Calculated properties

YCl3 (P6_3/m), [0001] axis strained uniaxially by -2.4%; DFT-r2SCAN; mean transverse strain: 1.958 %
VSnSe4 (P-3m1), [11-20] axis strained uniaxially by +2%; PBE+D3(BJ); mean transverse strain: -0.648 %
Al2CS (R3m), [1-100] axis strained uniaxially by +0.5%; DFT-PBE; mean transverse strain: -0.111 %
ordered Hf0.5Zr0.5O2 (P-4m2), [110] axis strained uniaxially by +3%; DFT-PBEsol; mean transverse strain: -0.526 %